silicon nitride wet-etch step in which aqueous H3O⁺ breaks the Si-N bond of the model cluster SiF3-NHSiH3 by acid hydrolysis, 3 extra explicit H2O, [etchant] = 1 M, associative pathway by DLPNO-CCSD(T)/CBS//B3LYP-D4 plus ωB97M-V/SMD solvation (remark: this method missed its lab check; probably too high, as the hydronium must stay beside the bond; ωB97M-V's Si-N barriers are far below those from measured etch rates) → effective activation Gibbs energy at 25 °C (maximum rise above the lowest preceding minimum, reactants included) 62.2 kJ/mol, decadic logarithm of the Eyring–Polanyi rate per bond in s⁻¹ at 25 °C with etchant at 1 mol dm⁻³ 1.9
heavily silicon-doped ZnO (P63mc, 6.25% of the zinc replaced, 2.6×10²¹ dopant atoms/cm³), neutral dopants in a periodic supercell, undoped r2SCAN lattice parameters by r2SCAN meta-GGA (remark: not checked against measurements) → shift of the Fermi level relative to the conduction band edge due to spin-orbit coupling (rigid-band undoped host, same electron count) 0.001 eV
vacant O site near the junction of SiO2 with the (111) surface of Si, at a depth of 1.0 Å in amorphous SiO2 from interface 2, 2-fold coordinated by Si by HSE06 hybrid DFT (remark: one site in one model) → spin-only total magnetic moment of the supercell, charge state 0 0.00 Bohr magnetons, d_min(Si–Si) across the vacancy, q = 0 2.48 angstrom
single gas-phase pair of neutral S and Cs atoms, lowest-lying state found, unrestricted orbitals by scalar-relativistic Hartree-Fock (remark: unlike r2SCAN's) → N_α − N_β at R = 0.25 Å 5, N_α − N_β at R = 0.4 Å 3, N_α − N_β at R = 0.45 Å 3, N_α − N_β at R = 0.6 Å 3
Si(100)-(2×1):H with H–Si–Si–H dimers, F atom (in C5H6F3O2; bonded to C; one of 3 alike) of reacted trifluoroacetylacetone (enol) (turned into C5H6F3O2 (with H from the slab, on Si)), areal coverage of 0.85 per square nanometer by r2SCAN on r2SCAN+rVV10 geometries (remark: other products may be lower) → initial-state Bader charge of F (no core hole) -0.68 e, atoms-in-molecules (AIM) charge on F with the core vacancy present and its charge counted 0.05 e, number of electrons gained by the adsorbate on core-hole formation from Bader analysis, which overestimates the charge transfer 0.07
reaction SnH2(NH3)(g) + e⁻ → SnH2⁻(g) + NH3(g) by ωB97M-V//ωB97X-D3(BJ) (remark: not checked against measurements) → 0 K thermochemical threshold energy -0.34 eV
dehydrated amorphous SiO2 with strained, exposed Si sites and 1.4 free OH/nm², Br atom (bonded to Si of the surface; accepting an H bond from O) of reacted HfBr4 (split into Br3Hf (on O and Si) and Br (on Si)), areal coverage of 0.69 per square nanometer by PBEsol ΔSCF on r2SCAN+rVV10 geometries (remark: its lab check passed, but had no case like this; one small patch, and a learned potential made the glass; the surface is metastable, as it has a lower form; other products may be lower) → Br 3d5/2 core-level binding energy (CLBE, from the surface's pre-adsorption vacuum level, aligned to one measured peak) 75.88 eV
OH on Se's site in free-standing monolayer PdSe2 (pentagonal) by r2SCAN+rVV10 (remark: such values missed their lab check) → (+/0) defect level above the top of the valence band -0.11 eV, (+/0) defect level below the bottom of the conduction band 1.72 eV, defect level ε(+1/0) with respect to the vacuum level -5.73 eV, (0/−) defect level above the top of the valence band 1.00 eV, (0/−) defect level below the bottom of the conduction band 0.61 eV, defect level ε(0/-1) with respect to the vacuum level -4.61 eV
tetragonal (P42/nmc) ZrO2 co-doped with 6.25 at.% Y and 6.25 at.% Ta (cation basis), fully relaxed, single Zr28Y2Ta2O64 SQS by DFT (PBEsol) (remark: not checked against measurements) → calculated bandgap energy (counting any defect levels) 3.86 eV
the reaction SiClF2* → SiClF* + F* on Si-terminated CoSi2(111) by rev-vdW-DF2 → transition-state F–Si bond length for the bond being broken 2.37 angstrom, transition-state imaginary-mode wavenumber with immobile slab atoms, sign dropped 110 cm-1, net QTAIM charge on the adsorbate in the transition state -0.61 e, zero-point energy correction to the forward activation energy -0.03 eV
bare W(110), Mo(CO)6 adsorbed on a full inhibitor layer of (dimethylamino)trimethylsilane (bound by SiMe3(NMe2) → SiC5H14N* + ½ H2; 2.0 per nm²), 1.48 nm² cell, gas at 10 Pa by transition-state theory on r2SCAN+rVV10 (remark: not checked against measurements; it binds more strongly between the inhibitors; with estimated vibrations) → base-10 logarithm of the equilibrium fractional coverage of the intact adsorbate at 250 °C, without reactions -8.8
amorphous In-Zn oxide (In:Zn = 1:3), O atom (bonded to 3 In and 1 Zn; 2.53 Å from the defect) at an O vacancy (charge +2; the missing O was bonded to 2 In and 1 Zn; nearest metals In at 2.3 Å, Zn at 2.3 Å, In at 2.7 Å, Zn at 2.8 Å and Zn at 2.9 Å) by LAK on r2SCAN geometries (remark: such values missed their lab check; a learned potential made the glass) → ¹⁷O quadrupole coupling constant (C_Q) 1.83 MHz
bare molybdenum(110), reaction C2H5S* + H2 → EtSH + H* at a full inhibitor layer of ethanethiol (bound by EtSH → C2H5S* + ½ H2; 5.9 per nm²), 10 Pa gas pressure, 1.54 nm² cell by transition-state theory on r2SCAN+rVV10 (remark: this method missed its lab check on layers' densities and losses; with estimated vibrations) → Arrhenius activation energy for product desorption into the gas phase at 250 °C 0.74 eV, base-10 logarithm of the Arrhenius A factor for release of the gaseous product from the surface, in s⁻¹, at 250 °C 18.1, lg(k_des/s⁻¹) for gaseous product desorption, T = 250 °C 10.9
(2×2)-O/Ru(0001) (0.25 ML, hcp hollow), Hf atom (bonded to 4 N, and to O of the surface) of intact adsorbed Hf(NMe2)4, areal coverage of 0.99 per square nanometer by RPBE ΔSCF on r2SCAN+rVV10 geometries (remark: not checked against measurements; less sure for a transition metal in a compound) → core-level Hf 4f7/2 binding-energy shift (relative to Hf bonded to 4 N in gaseous Hf(NMe2)4, after adding the adsorbate-free surface's work function) 0.21 eV
amorphous InGaZnO4 with a low mass density of 4.75 g cm⁻³, O atom (bonded to 2 In and 1 Ga; 3.39 Å from the defect) at an O vacancy holding one H (charge -1; as H on metal; the missing O was bonded to 1 In, 1 Ga and 1 Zn; nearest metals Zn at 1.6 Å, Ga at 2.0 Å, In at 2.5 Å, Ga at 3.2 Å and Zn at 3.7 Å) by LAK on r2SCAN geometries (remark: such values missed their lab check; a learned potential made the glass; metals trap two of the electrons, and in HSE06 such forms are almost never as stable as charge +1) → ¹⁷O quadrupole coupling constant (C_Q) 5.10 MHz
gas-phase reaction [In(NHMe)3]2 → 2 In(NHMe)3 by a collision-limit estimate on ωB97M(2)//PBE0-D3(BJ) (remark: not checked against measurements) → maximum possible log10 k∞ at 200 °C, k∞ in s⁻¹ -1.8, maximum possible log10 k∞ at 300 °C, k∞ in s⁻¹ 2.0, maximum possible log10 k∞ at 400 °C, k∞ in s⁻¹ 4.7
clean (0001) surface of the α polymorph of Al2O3, reaction SiMe3(NMe2) → SiMe3* + NMe2* (dissociative adsorption), lateral cell area of 1.37 nm² by ωB97M-V//r2SCAN+rVV10 (remark: r2SCAN+rVV10 missed its lab check on barriers) → activation barrier relative to the adsorbed state 1.82 eV, E_TS relative to separated reactants -0.62 eV, backward reaction barrier 0.80 eV
single gas-phase pair of neutral S and Lu atoms, lowest-energy electronic solution found, vs. two non-interacting atoms by scalar-relativistic CCSD(T) (remark: not checked against measurements) → pair potential V(r) at r = 0.45 Å 2202.7 eV, pair potential V(r) at r = 0.5 Å 1581.3 eV, pair potential V(r) at r = 0.6 Å 857.7 eV, pair potential V(r) at r = 0.7 Å 502.2 eV, pair potential V(r) at r = 0.8 Å 310.6 eV, pair potential V(r) at r = 0.9 Å 194.8 eV
the gas-phase dissociative ionization e⁻ + Sn(OMe)2 → Sn(OMe) + OCH3⁺ (rearranged) + 2 e⁻ by B2GP-PLYP-D3(BJ)//ωB97X-D3(BJ) (remark: not checked against measurements) → 0 K thermochemical threshold energy 10.74 eV
β-Si3N4(0001) with 6.0 NH2 and 6.0 NH per nm², after replacing 6.0 NH2 per nm² by F, 1.50 nm² cell by r2SCAN+rVV10 → highest occupied energy level of the slab with respect to vacuum -6.25 eV, vacuum-aligned CBM energy of the slab -1.59 eV
untwisted (0°) InSe bilayer with AbbA BccB interlayer registry, at 0.5 GPa vertical pressure, sites listed from the bottom up, capitals for anions by HSE06 on r2SCAN+rVV10 geometries (remark: not checked against measurements) → vacuum-aligned VBM (top-side vacuum, at fractional distance 0.17 from Γ to M) -6.116 eV, share of the VBM partial charge density in layer 1 from the bottom 51 %, share of the VBM partial charge density in layer 2 from the bottom 49 %, CBM energy at the Γ point referenced to the top-surface vacuum level -4.288 eV, layer 1 character of the conduction-band minimum (bottom layer = 1) 48 %, layer 2 character of the conduction-band minimum (bottom layer = 1) 52 %
heavily boron-doped 3C-SiC (F-43m, doping concentration 1.5×10²¹ cm⁻³, 3.12% Si-site substitution), periodically doped with neutral impurities, r2SCAN cell parameters from before doping, excluding SOC by LAK on r2SCAN geometries (remark: not checked against measurements) → cell volume times rms matrix element of the dopant potential between valence states separated by 0.72 Å⁻¹ and lying 0.16 eV from the band edge 25 eV Å³
the gas-phase dissociative electron attachment e⁻ + CF3CHO → CF3CO⁻ + H, parent molecule: trifluoroacetaldehyde by B2GP-PLYP-D3(BJ)//ωB97X-D3(BJ) (remark: not checked against measurements) → 0 K thermochemical threshold energy 2.36 eV
2H-AlN, substitutional Sn on the Al site, spin-polarized, total moment 0 μB at charge state +1 and 1 μB at charge state 0 by HISS (remark: one charge is never the lowest (negative U)) → mass-weighted displacement ΔQ between charge states +1 and 0 2.52 amu^½ Å, maximum atomic displacement between charge states +1 and 0 0.18 angstrom
wz-GaN with a cation-site Sb concentration of 16.7%, fully relaxed, single Ga40Sb8N48 SQS by r2SCAN+rVV10 (remark: the gap is narrow, which makes responses unsure) → mean Z*_⊥(Ga), perpendicular to c 2.81 e, mean transverse (Born) effective charge Z*_T of Ga for displacement and polarization along c 2.88 e, mean Z*_⊥(Sb), perpendicular to c 3.35 e, mean transverse (Born) effective charge Z*_T of Sb for displacement and polarization along c 3.46 e, mean Z*_⊥(N), perpendicular to c -2.90 e, mean transverse (Born) effective charge Z*_T of N for displacement and polarization along c -2.98 e
asymmetric 69° (-7 -1 -4)/(-1 -2 3) GB in θ-phase CuAl2 by r2SCAN meta-GGA (remark: a lower structure may exist) → largest void radius, taken to atomic centers with no atomic radius subtracted 2.07 angstrom
monoclinic (P21/c) HfO2 with Zr on 50% of cation sites, the dopants filling adjacent cation planes in turn, normal to the polar phase's b axis, Hf16Zr16O64 periodic cell, no epitaxial constraint, relaxed lattice by r2SCAN meta-GGA → min(a_pc, b_pc, c_pc) 5.133 angstrom, middle pseudocubic lattice parameter 5.203 angstrom, max(a_pc, b_pc, c_pc) 5.312 angstrom
atomic O adsorbed on bare TaC(100), coverage 0.78 per nm² by rev-vdW-DF2 (remark: the same calculation in r2SCAN+rVV10 missed its lab check; a bond of the surface opens) → binding energy to the surface (negative if bound) -6.27 eV, adsorption energy with respect to 1/2 O2(g) -3.19 eV
reaction Al(N(CH3)2)2(EtCp)* → Al(N(CH3)2)2* + (EtCp)* on Al/Ir-terminated IrAl(110) by harmonic transition-state theory on r2SCAN+rVV10//rev-vdW-DF2 (remark: the same calculation in rev-vdW-DF2 missed its lab check on barriers) → log10 of the forward rate constant in s⁻¹ at 200 °C 5.5, log10 of the forward rate constant in s⁻¹ at 300 °C 7.0, log10 of the forward rate constant in s⁻¹ at 400 °C 8.0, lg(k_rev/s⁻¹) at 300 °C, site-normalised, unit coverages 3.1, log10 of the reactive sticking coefficient at 300 °C 0.0
decomposition of surface-bound PF2 to surface-bound PF and fluorine adatom on Rh(111) by r2SCAN+rVV10//rev-vdW-DF2 (remark: not checked against measurements; the slab's lower magnetic state isn't used) → energy change of the surface reaction, each species adsorbed on its own 0.25 eV
amorphous La2Si2O7, reaction Si-O + H2O → Si-OH + H-O of one molecule with one Si-O bond, at one 1.62 Å bond picked for a low product, with the attacked Si bonded to 4 O, and the leaving O to 1 Si and 2 La at angles of 100° and 145° to the bond by PBE0-D3(BJ) on r2SCAN+rVV10 geometries (remark: not checked against measurements; a learned potential made the glass; other bonds change too; the search is unsure in glasses with a metal) → insertion energy of the intact molecule from the gas phase to a site beside the bond in the empty glass -0.40 eV
anatase TiO2, substitutional Fe on the Ti site, charge 0, spin 2, about D2d symmetry, nucleus: Fe with 6 O at 1.83 to 1.98 Å, part of the defect and with the most spin by r2SCAN on HSE06 geometries (remark: transition-metal guests' couplings missed their lab check; the orbital term is left out, and may be large) → ⁵⁷Fe isotropic HFC constant -15.8 MHz, iron-57 axial hyperfine constant (A∥ − A_iso)/2 -3.93 MHz